Compound & Case & Method & Remark & Result \\
\hline
bare α-quartz SiO2(0001), closed by siloxane bridges & etch step (*O)3SiF + HF(g) + HF(g) → (*O)2SiF2 + *OH + HF(g) (HF breaking the Si-O back bond, with a second HF as the proton's relay; once the site has reacted with 1 HF), 1.44 nm² cell & r²SCAN+rVV10 & not checked against measurements & energy change on co-adsorbing the two unreacted molecules (negative means bound) -0.78 eV; reaction energy ΔEr (free reactants → free products) 0.12 eV; net energy change from separated reactants to separated products at the best site located -0.41 eV; reaction energy before product desorption (relative to isolated reactants) -0.25 eV \\
(2×1)-reconstructed Si₀.₅Ge₀.₅(100) surface with each dimer atom terminated by one hydrogen atom & etch step (*Ge)(*Si)(*SiH)Ge(OH) + H2O(g) + H2O(g) → (*Ge)(*Si)Ge(OH)2 + *SiH2 + H2O(g) (H2O breaking the Ge-Si dimer bond, with a second H2O as the proton's relay), at the Ge initially bonded to O (1.81 Å), Si (2.40 Å), Si (2.48 Å) and Ge (2.45 Å), breaking its 2.48 Å bond, 1.22 nm² cell & rev-vdW-DF2//r²SCAN+rVV10 & not checked against measurements; one random arrangement of the alloy & energy change on co-adsorbing the two unreacted molecules (negative means bound) -0.91 eV; reaction energy ΔEr (free reactants → free products) -0.31 eV; reaction energy before product desorption (relative to isolated reactants) -0.68 eV; E_des of the gaseous product 0.36 eV \\
fluorinated wurtzite ZnO (0001) surface carrying 5.6 bridging F atoms per nm² & etch step *ZnF2 + *O + HF(g) + HF(g) → *ZnF2-F + *O-H + HF(g), where F is shared with Zn and Zn (HF splitting its H-F bond over ZnF2 and O, with a second HF as the proton's relay), supercell cross-section 1.08 nm² & rev-vdW-DF2//r²SCAN+rVV10 & not checked against measurements; the polar slab has an unscreened field & energy change on co-adsorbing the two unreacted molecules (negative means bound) -1.69 eV; net energy change from separated reactants to separated products at the best site located -0.68 eV \\
(OH + H)/Ge(100)-(2×1) (one pair on each dimer, every OH on the same side of the row) & etch step (*Ge)2(*GeH)Ge(OH) + HF(g) + H2O(g) → (*Ge)2GeF(OH) + *GeH2 + H2O(g) (HF breaking the Ge-Ge dimer bond, with H2O as the proton's relay), Ge centre, initial d(Ge–O) = 1.80 Å, d(Ge–Ge) = 2.44, 2.45, 2.51 Å, breaking the bond initially 2.51 Å long, 1.28 nm² cell & HSE06-D3(BJ)//r²SCAN+rVV10 & not checked against measurements & energy change on co-adsorbing the two unreacted molecules (negative means bound) -1.48 eV; reaction energy ΔEr (free reactants → free products) -0.42 eV; reaction energy before product desorption (relative to isolated reactants) -0.97 eV; E_des of the gaseous product 0.55 eV \\
β-Si₃N₄(0001) at 6.0 Si-H/nm² plus 6.0 NH/nm² & etch step (*N)2(*NH)SiH + HF(g) + H2O(g) → (*N)(*NH)SiHF + *NH + H2O(g) (HF breaking the Si-N back bond (to *N), with H2O as the proton's relay), supercell cross-section 1.50 nm² & HSE06-D3(BJ)//r²SCAN+rVV10 with a CCSD(T) cluster correction & not checked against measurements & energy change on co-adsorbing the two unreacted molecules (negative means bound) -0.85 eV; reaction energy ΔEr (free reactants → free products) 0.07 eV; reaction energy before product desorption (relative to isolated reactants) -0.21 eV \\